Relaxed structures from a DFT study of interstitial C near the interface of Al2O3 on 4H-SiC(0001)

They can include metastable forms and reference structures, such as a clean host or a free molecule. Learned potentials proposed many of the starting structures, and made any amorphous part.

A periodic cell (Al100C151H8O162Si150, charge -1, net moment 1 μB), relaxed in HSE06:
571
Lattice="10.6706 11.0892 0 -11.5242 11.0892 0 0.2194 0.2714 24.2736" pbc="T T T"
C 7.727 11.876 0.125
C -0.791 3.082 0.231
C -3.8 3.747 0.226
C -4.626 6.661 0.242
C 0.422 8.18 0.225
C -5.525 9.628 0.195
C 5.558 9.629 0.2
C -3.366 11.88 0.166
C -4.221 14.822 0.229
C -7.253 15.524 0.208
C 3.851 15.546 0.21
C -5.061 17.738 0.222
C -0.02 19.301 0.201
C 0.033 0.086 0.293
C -7.687 7.521 0.295
C 3.418 7.53 0.331
C -2.424 8.922 0.265
C -8.527 10.48 0.273
C 2.604 10.517 0.315
C -0.44 11.241 0.281
C -6.366 12.607 0.331
C -1.217 14.189 0.257
C -2.884 19.998 0.265
C 2.198 2.334 0.374
C 1.264 5.238 0.384
C -1.658 5.976 0.442
C 4.736 12.622 0.352
C 1.785 13.449 0.389
C 0.842 16.335 0.373
C -2.085 17.071 0.435
Si -2.507 2.516 0.795
Si -6.37 6.204 0.791
Si 4.733 6.184 0.788
Si -4.212 8.409 0.802
Si 6.867 8.393 0.798
Si 0.836 9.925 0.798
Si -5.053 11.358 0.817
Si 6.039 11.356 0.818
Si -2.931 13.604 0.815
Si 0.441 1.839 0.882
Si -3.382 5.45 0.915
Si 1.678 7.008 0.896
Si -7.191 9.215 0.911
Si -10.243 9.898 0.882
Si -2.121 10.69 0.907
Si 8.978 10.675 0.862
Si 0.019 12.953 0.903
Si -5.925 14.356 0.861
Si 5.171 14.371 0.871
Si -3.812 16.532 0.901
Si 1.252 18.114 0.87
Si 2.616 4.054 1.002
Si -1.197 7.695 0.998
Si 3.913 9.229 0.954
Si -8.05 12.162 0.987
Si 3.054 12.191 1.029
Si 2.196 15.164 1.015
Si -1.635 18.792 0.989
Si -0.411 4.738 1.068
Si -0.838 15.84 1.069
C -2.513 2.521 2.729
C -6.374 6.235 2.724
C 4.721 6.23 2.72
C -4.203 8.443 2.724
C 6.886 8.438 2.721
C 0.891 9.948 2.731
C -5.072 11.387 2.74
C 6.028 11.389 2.737
C -2.936 13.613 2.746
C 0.476 1.804 2.779
C -3.379 5.474 2.801
C 1.738 6.973 2.792
C -7.221 9.211 2.786
C 3.877 9.216 2.81
C -10.197 9.927 2.777
C -2.098 10.668 2.792
C 9.006 10.669 2.76
C -8.067 12.15 2.833
C 0.056 12.91 2.796
C -5.933 14.359 2.765
C 5.165 14.368 2.772
C -3.806 16.561 2.793
C 1.307 18.064 2.78
C -1.659 18.799 2.846
C 2.6 4.029 2.852
C -0.397 4.741 2.897
C -1.23 7.709 2.853
C 3.036 12.168 2.862
C 2.178 15.129 2.862
C -0.819 15.841 2.9
Si -1.242 1.304 3.394
Si -2.116 4.235 3.437
Si -5.091 5.005 3.401
Si 3.033 5.761 3.422
Si -2.95 7.208 3.413
Si -5.923 7.956 3.366
Si 5.172 7.951 3.373
Si -8.924 8.696 3.413
Si 2.161 8.708 3.402
Si -0.808 9.447 3.414
Si -3.8 10.165 3.394
Si 7.302 10.162 3.381
Si -6.767 10.915 3.419
Si 4.332 10.923 3.431
Si -9.782 11.649 3.417
Si 1.313 11.657 3.418
Si -1.665 12.397 3.406
Si -4.643 13.117 3.376
Si 6.453 13.121 3.373
Si -7.625 13.882 3.436
Si -2.541 15.327 3.439
Si -5.517 16.086 3.394
Si 2.606 16.861 3.424
Si -3.379 18.294 3.408
Si -1.238 20.532 3.417
Si 0.896 3.511 3.462
Si 0.046 6.48 3.466
Si 3.474 13.896 3.454
Si 0.472 14.613 3.473
Si -0.381 17.575 3.466
C -1.237 1.304 5.294
C 0.903 3.51 5.337
C -2.102 4.247 5.322
C -5.086 5.003 5.296
C 3.036 5.745 5.312
C 0.048 6.473 5.338
C -2.949 7.214 5.303
C -5.928 7.954 5.275
C 5.167 7.951 5.277
C -8.917 8.691 5.307
C 2.174 8.696 5.298
C -0.803 9.442 5.303
C -3.798 10.164 5.29
C 7.301 10.164 5.28
C -6.78 10.91 5.305
C 4.319 10.914 5.312
C -9.774 11.647 5.305
C 1.323 11.648 5.308
C -1.66 12.395 5.304
C -4.649 13.121 5.283
C 6.446 13.123 5.28
C -7.631 13.87 5.319
C 3.466 13.878 5.332
C 0.478 14.606 5.346
C -2.526 15.338 5.325
C -5.512 16.088 5.291
C 2.609 16.839 5.316
C -0.377 17.567 5.341
C -3.376 18.301 5.3
C -1.234 20.531 5.305
Si 0.472 1.785 5.933
Si 2.613 4.014 5.937
Si -0.387 4.744 5.942
Si -3.377 5.491 5.926
Si -6.354 6.237 5.928
Si 4.743 6.232 5.925
Si 1.755 6.97 5.939
Si -1.239 7.715 5.924
Si -4.228 8.445 5.922
Si 6.87 8.444 5.917
Si -7.207 9.184 5.923
Si 3.888 9.184 5.919
Si 0.901 9.924 5.931
Si -2.091 10.667 5.918
Si 9.004 10.667 5.915
Si -5.073 11.397 5.918
Si 6.027 11.398 5.916
Si -8.064 12.141 5.924
Si 3.033 12.144 5.928
Si 0.047 12.877 5.94
Si -2.952 13.615 5.931
Si 8.145 13.614 5.927
Si -5.919 14.362 5.92
Si 5.179 14.366 5.925
Si 2.185 15.111 5.947
Si -0.812 15.837 5.948
Si -3.804 16.578 5.925
Si 1.329 18.06 5.949
Si -1.667 18.803 5.927
Si 0.474 21.011 5.928
C 0.479 1.781 7.815
C 2.615 4.008 7.82
C -0.383 4.741 7.821
C -3.365 5.495 7.805
C 4.745 6.23 7.81
C 1.756 6.957 7.821
C -1.237 7.714 7.799
C -4.229 8.444 7.808
C 6.868 8.444 7.801
C -7.209 9.182 7.817
C 3.885 9.183 7.812
C 0.908 9.914 7.811
C -2.091 10.665 7.802
C 9.004 10.667 7.8
C -5.08 11.392 7.801
C 6.018 11.393 7.799
C -8.062 12.139 7.805
C 3.035 12.142 7.809
C 0.054 12.873 7.822
C -2.953 13.613 7.818
C 8.142 13.614 7.813
C -5.913 14.364 7.806
C 5.184 14.367 7.809
C 2.187 15.102 7.83
C -0.808 15.832 7.828
C -3.792 16.582 7.806
C 4.319 17.322 7.816
C 1.331 18.046 7.831
C -1.663 18.803 7.802
C 0.48 21 7.81
Si -0.816 3.007 8.429
Si -1.66 5.994 8.438
Si 3.463 7.457 8.445
Si 0.47 8.187 8.439
Si -2.522 8.939 8.434
Si 8.574 8.939 8.432
Si -8.489 10.419 8.447
Si 2.608 10.421 8.448
Si -0.375 11.139 8.432
Si -3.384 11.883 8.438
Si 7.712 11.886 8.436
Si -6.349 12.635 8.421
Si 4.748 12.637 8.421
Si -9.333 13.37 8.441
Si 1.765 13.374 8.45
Si -1.241 14.098 8.435
Si -7.196 15.591 8.437
Si 3.9 15.594 8.441
Si -2.087 17.082 8.441
Si -5.069 17.807 8.448
Si 0.045 19.275 8.446
Si -0.803 22.228 8.428
Si 1.328 5.229 8.452
Si -4.64 6.718 8.453
Si -5.503 9.67 8.458
Si 5.594 9.669 8.451
Si -4.212 14.872 8.457
Si 6.885 14.875 8.453
Si 0.899 16.321 8.466
Si 3.036 18.548 8.455
C -0.828 2.989 10.304
C -1.641 6.006 10.306
C -4.634 6.712 10.334
C 3.453 7.449 10.337
C 0.478 8.171 10.324
C -2.525 8.942 10.309
C 8.571 8.944 10.306
C -8.488 10.429 10.348
C -0.368 11.122 10.312
C -3.403 11.873 10.331
C 7.691 11.879 10.33
C -6.347 12.644 10.29
C 4.75 12.649 10.291
C -9.325 13.372 10.347
C -1.25 14.079 10.31
C -7.191 15.581 10.329
C 3.902 15.586 10.334
C -2.068 17.094 10.309
C -5.064 17.801 10.326
C 3.029 18.541 10.349
C 0.056 19.259 10.334
C -0.796 22.211 10.307
C 1.327 5.206 10.354
C -5.511 9.662 10.363
C 5.586 9.661 10.352
C 2.609 10.432 10.351
C 1.773 13.377 10.359
C -4.198 14.889 10.372
C 6.896 14.896 10.363
C 0.897 16.3 10.373
Si 0.474 1.767 10.889
Si 2.63 4.005 10.933
Si -0.412 4.727 10.929
Si 4.761 6.227 10.933
Si 1.745 6.929 10.94
Si -1.24 7.726 10.946
Si 3.879 9.17 10.94
Si 0.907 9.883 10.942
Si -2.095 10.656 10.901
Si 8.999 10.661 10.894
Si -8.034 12.156 10.947
Si 0.049 12.855 10.896
Si -2.961 13.592 10.894
Si 8.128 13.601 10.89
Si -5.898 14.356 10.919
Si 5.198 14.363 10.913
Si 2.201 15.1 10.948
Si -0.844 15.816 10.944
Si 4.337 17.318 10.941
Si -1.666 18.816 10.942
Si 0.48 20.977 10.941
Si -3.313 5.551 11.025
Si -4.222 8.428 10.992
Si 6.874 8.428 10.987
Si -7.219 9.174 10.952
Si -5.117 11.391 10.972
Si 5.977 11.389 10.967
Si 3.065 12.162 10.955
Si -3.744 16.642 11.021
Si 1.325 18.019 10.964
H 0.5 1.72 12.363
H 4.73 6.202 12.422
H 0.072 12.806 12.37
H 4.311 17.291 12.431
O -0.534 4.643 12.508
O -2.005 10.72 12.534
O 9.084 10.736 12.525
O -0.972 15.729 12.526
O 2.799 3.999 12.611
O -3.111 5.721 12.648
O 1.801 6.886 12.588
O -1.347 7.892 12.598
O -4.181 8.295 12.589
O 6.916 8.302 12.583
O -7.332 9.268 12.602
O 3.767 9.258 12.589
O 0.89 9.675 12.582
O 5.751 11.438 12.595
O -5.329 11.457 12.606
O -7.887 12.239 12.622
O 3.218 12.251 12.633
O -3.057 13.504 12.555
O 8.011 13.551 12.55
O -5.901 14.257 12.59
O 5.194 14.287 12.583
O 2.368 15.109 12.629
O -3.554 16.827 12.636
O 1.411 17.975 12.623
O -1.763 18.981 12.59
O 0.467 20.78 12.584
Al 4.245 10.83 13.449
Al -2.984 7.42 13.543
Al -6.832 10.839 13.49
Al -7.486 13.951 13.544
Al -3.41 18.498 13.526
Al -1.733 4.056 13.646
Al 2.006 8.45 13.638
Al 3.622 14.003 13.554
Al -0.923 9.409 13.678
Al -4.6 13.395 13.723
Al 6.479 13.452 13.749
Al -2.13 15.11 13.686
Al 1.611 19.567 13.66
Al -1.34 20.507 13.66
Al -1.941 12.088 13.761
Al 9.145 12.104 13.751
Al 2.573 5.343 13.925
Al 2.134 16.48 13.949
O -0.765 2.583 14.128
O -1.162 13.647 14.156
O -0.614 11.073 14.426
O 10.477 11.089 14.41
O -3.353 3.763 14.577
O 2.884 7.009 14.646
O -2.384 8.881 14.609
O -8.358 10.113 14.597
O 2.725 10.097 14.58
O -3.551 12.077 14.595
O 7.535 12.115 14.581
O -6.391 12.958 14.617
O 4.735 13.08 14.648
O -3.766 14.818 14.551
O -2.802 19.974 14.575
O 3.956 4.322 14.721
O 3.504 15.46 14.742
O 2.459 18.14 14.723
O 0.083 19.863 14.748
O 0.494 8.753 14.756
O 1.272 4.483 14.913
Al -10.005 10.99 14.865
Al 1.094 10.978 14.89
O -9.503 12.705 14.875
O 1.618 12.689 14.899
O -1.324 5.19 15.023
O 0.855 15.584 14.966
Al 0.707 2.739 15.059
O -5.925 10.415 15.13
O 5.122 10.562 15.132
Al 0.313 13.824 15.084
O -1.733 16.217 15.086
O -3.455 6.802 15.224
O -3.827 17.859 15.198
Al -3.115 5.127 15.7
Al -3.557 16.17 15.712
Al -4.401 11.147 15.778
Al 6.7 11.191 15.771
Al 0.157 5.443 15.922
Al 3.821 9.61 16.019
Al -0.267 16.521 15.995
Al -7.26 9.575 16.06
Al -2.928 8.354 16.218
Al 4.321 12.401 16.228
Al -3.287 19.454 16.184
Al -6.766 12.433 16.256
Al 2.891 7.11 16.39
Al -7.042 15.426 16.411
Al 3.999 15.415 16.434
O 0.995 6.841 16.541
Al 2.413 18.206 16.485
O -0.146 2.327 16.633
O 4.595 8.05 16.57
Al 0.38 8.553 16.584
O -10.499 10.625 16.617
O 0.626 10.595 16.638
O 0.547 17.949 16.59
Al -0.017 19.69 16.572
O -0.491 13.407 16.669
O -5.259 15.385 16.72
O -6.573 7.959 16.82
O -8.783 8.845 16.846
O 2.344 8.792 16.829
O 7.424 10.023 16.846
O 5.777 15.431 16.762
O -3.725 9.97 16.885
O -5.105 12.437 16.886
O 5.978 12.451 16.9
O -7.605 11.078 17.022
O -1.373 8.406 17.145
O 3.471 11.063 17.053
O -7.473 13.817 17.142
O -1.748 19.597 17.109
O 3.253 5.479 17.171
O 3.608 13.785 17.153
O -2.211 5.035 17.299
O -2.669 16.057 17.339
O 2.811 16.57 17.276
O 0.364 4.63 17.539
Al 0.237 0.886 17.553
Al -0.141 11.95 17.599
O -0.079 15.754 17.648
O -4.116 18.571 17.602
Al -1.054 3.536 17.733
O -3.816 7.404 17.696
Al -4.624 13.994 17.719
Al 6.421 14.022 17.688
Al -1.456 14.577 17.767
Al 5.709 7.858 17.945
Al 1.946 10.302 17.894
Al -9.16 10.408 17.852
O -2.944 13.611 18.085
O 8.1 13.709 18.08
Al -5.471 7.743 18.197
Al 1.906 5.034 18.314
Al -2.482 6.426 18.352
O -9.674 12.128 18.369
Al 1.455 16.192 18.444
Al -2.994 17.444 18.381
O -1.404 11.123 18.515
O 9.621 11.269 18.532
O 1.459 12.017 18.47
O 0.647 8.925 18.607
Al 7.198 10.35 18.638
Al -8.239 13.14 18.593
Al 2.845 13.109 18.602
Al -3.968 10.257 18.67
O 0.151 20.109 18.66
O 5.609 9.548 18.755
O -5.556 9.438 18.88
Al -1.632 20.022 18.938
Al -1.157 8.99 19.012
O 2.37 3.488 19.19
C 5.181 6.532 19.244
O -0.845 13.626 19.239
O 1.934 14.561 19.212
O -0.484 2.669 19.275
O 2.835 9.643 19.293
O -8.387 9.956 19.34
O -1.288 7.159 19.395
Al -2.318 12.434 19.406
Al 8.731 12.577 19.413
O -5.324 14.469 19.364
O 5.716 14.523 19.351
O -1.769 18.231 19.378
O 1.622 6.253 19.545
O -5.757 6.439 19.521
Al 2.009 8.032 19.502
O -4.142 11.836 19.538
O -6.915 12.232 19.506
O -2.914 9.239 19.59
O 8.222 9.307 19.596
Al 4.345 10.371 19.643
O 6.95 11.92 19.56
O 4.153 12.185 19.563
Al -6.779 10.428 19.683
O 1.27 17.481 19.692
O -3.004 5.48 19.765
O 4.056 7.162 19.776
O -3.522 16.572 19.808
Al 1.356 19.496 19.858
Al -4.656 5.089 19.955
Al -5.222 16.182 19.991
Al 0.994 2.876 20.163
Al 0.581 13.881 20.188
Al 5.521 13.117 20.442
Al -5.531 13.069 20.454
O -7.73 8.113 20.634
Al -1.697 6.275 20.921
O -0.886 9.515 20.904
Al -2.174 17.352 20.929
O -1.332 20.747 21.019
Al -6.676 6.883 21.07
O -1.823 12.068 21.131
O -10.023 12.47 21.062
O 1.169 12.474 21.132
O 0.677 4.225 21.223
O 9.169 12.207 21.212
O 0.238 15.255 21.217
O 2.28 7.927 21.271
Al 1.46 5.938 21.424
Al -2.59 9.157 21.383
Al 8.463 9.18 21.41
O 4.322 10.036 21.392
O -6.582 10.301 21.448
Al 1.042 16.898 21.438
Al 10.716 11.333 21.503
O 0.942 20.176 21.534
Al 3.943 7.167 21.564
Al -0.198 11.169 21.607
O -7.089 13.643 21.624
O 4.044 13.701 21.617
O 2.986 16.57 21.629
O -0.134 6.882 21.72
O -2.841 7.379 21.72
O -0.553 17.939 21.71
O -3.327 18.482 21.701
O -4.682 5.128 21.798
O 3.313 5.504 21.791
O -4.235 13.356 21.797
O 6.779 13.416 21.798
O 5.597 7.813 21.919
O -5.383 7.866 21.872
O 7.155 10.331 21.948
O -5.116 16.141 21.852
O -1.871 4.694 22.025
O -3.807 10.333 21.986
O -2.291 15.77 22.024
Al -8.073 9.327 22.061
Al -8.533 12.55 22.133
Al 2.715 9.512 22.225
O 1.045 9.948 22.151
Al 2.64 12.631 22.151
Al -3.104 11.977 22.408
Al 7.798 11.994 22.38
Al -3.45 3.948 22.532
Al -0.059 8.54 22.531
Al 5.638 9.536 22.516
Al -5.332 9.597 22.502
Al -3.87 14.993 22.526
Al -4.725 17.811 22.542
Al -0.48 19.634 22.5
Al -4.229 6.775 22.586
Al -7.563 15.161 22.639
Al 3.557 15.203 22.645
Al -0.267 4.248 22.751
Al -0.703 15.299 22.759
O -8.339 10.974 23.047
O -1.742 9.158 23.138
O 2.99 11.149 23.131
O -2.231 20.231 23.14
O 2.606 2.828 23.196
O -7.574 8.061 23.16
O 3.538 8.19 23.196
O -11.156 11.418 23.156
O -0.543 11.78 23.199
O 2.218 13.97 23.217
O 0.764 16.38 23.237
O 1.134 5.339 23.262
H -6.16 12.874 23.511
H 4.923 12.896 23.534
H -1.386 6.296 23.628
H -1.807 17.383 23.621
